First-principles data

Li2FeBr4 (Cmmm), indium-on-iron substitution (In_{Fe}), 1/4 substitution | TASK (remark: doubtful: the moment doesn't fit the electron count, so bands are partly filled on this k-mesh) | total spin magnetic moment of the cell: 12.26 μB | maximum local spin moment: 3.614 μB
BaAuAl2Ge (I4mm) | PET-MAD-S 1.6 (machine-learned potential) | lowest ω_opt(Γ) (< 0 if imaginary): 87.69 1/cm
AgAl3 (P4/nmm), (100) surface, 12.9 Å film | GGA-PBEsol (remark: doubtful) | density of electronic states g(E) within roughly 0.2 eV on either side of the Fermi level: 0.384 states/eV per atom
H4Al2Si2O9 (P1), two-dimensional crystal, thickness of 2 layers | rev-vdW-DF2 (remark: doubtful) | electron affinity (EA): 7.07 eV
Co2Hf3Si4(110) slab (C2/m), 3.6 Å thick layer | r2SCAN meta-GGA | calculated energy band gap: 0.00 eV
MoO3-II (P21/m), Cd substituting for Mo, 1 in 8 | RS-DDH (remark: doubtful) | calculated widest band gap in the vicinity of the Fermi level: 2.240 eV [experimental value: undoped MoO3 (α): band gap = 3.0 eV (approximate, reported values vary from 2.7 to 3.2 eV)]
Cd2ZnSe3 (P31m), sulfur-on-selenium substitution (S_{Se}) (next to 3 Cd and 1 Zn), 1/18 substitution | r2SCAN+D3(BJ)-ATM | substitution energy E_sub: -0.30 eV
Ca6ZnAl (C2/m), neutral zinc vacancy (V_{Zn}), calculated in a cell of 32 atoms | r2SCAN meta-GGA | density of electronic states g(E) within roughly 0.4 eV on either side of the Fermi level: 0.831 states/eV per atom